r²SCAN predicts that interstitial Hf in monoclinic HfO2 in P21/c (net spin 1 μB at charge +1 and 0 μB at charge 0, in a metastable form at charge +1) (remark: such barriers missed their lab check, and real ones can be far lower) has a classical barrier for electron capture at charge state +1 (configuration-coordinate diagram) of 0.01 eV and an activation barrier for capture of an electron at charge +1, Marcus model of 0.00 eV. HSE predicts that interstitial Fe in alpha-quartz SiO2 in P3221 (net spin 4 μB at charge +2 and 3 μB at charge +1) (remark: the carrier changes its orbital on the way; a real capture probably passes through an excited state; one vibration describes it poorly; from an extrapolated curve; such barriers missed their lab check, and real ones can be far lower) has a ΔEb for hole capture, q = +1 (classical, from potential energy curves along the configuration coordinate) of 1.78 eV. HISS gives vanadium incorporated on the silicon sublattice in beta-Si3N4 (spin-polarized, total moment 2 μB at charge state -1 and 3 μB at charge state -2) (remark: such barriers missed their lab check, and real ones can be far lower) a classical barrier for electron capture at charge state -1 (configuration-coordinate diagram) of 0.04 eV and an activation barrier for capture of an electron at charge -1, Marcus model of 0.03 eV. DD-r2SCAN predicts that Ge on Ga's site next to interstitial H in wurtzite GaN in P63mc (net spin 0 μB at charge +2 and 1 μB at charge +1, in a metastable form at charge +2) (remark: one charge is never the lowest (negative U); the pair isn't bound at some charges; from an extrapolated curve; such barriers missed their lab check, and real ones can be far lower) has a classical barrier for electron capture at charge state +2 (configuration-coordinate diagram) of 0.08 eV, an activation barrier for capture of an electron at charge +2, Marcus model of 0.02 eV and a nonradiative hole capture barrier in the Marcus approximation, charge state +1 before capture of 0.10 eV. r²SCAN gives platinum incorporated on the gallium sublattice in InGaZnO4 in P2/m, No. 10 (ordered cations, spin moment of 0 μB in the +1 charge state and 1 μB in the 0 charge state) (remark: a lower electronic state was found; such barriers missed their lab check, and real ones can be far lower) a classical barrier for electron capture at charge state +1 (configuration-coordinate diagram) of 0.03 eV, an activation barrier for capture of an electron at charge +1, Marcus model of 0.04 eV, a ΔEb for hole capture, q = 0 (classical, from potential energy curves along the configuration coordinate) of 0.04 eV and a nonradiative hole capture barrier in the Marcus approximation, charge state 0 before capture of 0.04 eV. r²SCAN gives the selenium-antimony pair (Se_Si–Sb_Si) in Si (spin-polarized, total moment 0 μB at charge state +1 and 1 μB at charge state 0) (remark: it has rearranged away from the named sites; depends on the cell's size; from an extrapolated curve; such barriers missed their lab check, and real ones can be far lower) a classical barrier for electron capture at charge state +1 (configuration-coordinate diagram) of 0.03 eV. HISS gives hydrogen in an interstitial position in 4H-SiC (spin-polarized, total moment 0 μB at charge state +1 and 1 μB at charge state 0) (remark: one charge is never the lowest (negative U); one vibration describes it poorly; from an extrapolated curve; such barriers missed their lab check, and real ones can be far lower) a classical barrier for electron capture at charge state +1 (configuration-coordinate diagram) of 0.20 eV, an activation barrier for capture of an electron at charge +1, Marcus model of 0.20 eV and a nonradiative hole capture barrier in the Marcus approximation, charge state 0 before capture of 0.02 eV.